First-principles data

When the (C_i–B_Si) defect complex in Si (silicon) (0 charge state, C_2v configuration) is calculated with RPBE at r2SCAN's lattice, the B-C bond distance at the defect in the 64-site cell with one k-point is 1.478 angstrom.
We ran RPBE at r2SCAN's lattice on the (C_i–B_Si) defect complex in 4H-silicon carbide (4H polytype, charge state 0, point group Cs) and found that its length of the shortest B–C bond at the defect center is 1.467 angstrom.
When interstitial B in C (Fd-3m) (charge +1, Cs but nearly C2v symmetry) is calculated with PBEsol at r2SCAN's lattice (remark: the structure may be metastable in r2SCAN), the length of the shortest B–C bond at the defect center is 1.329 angstrom.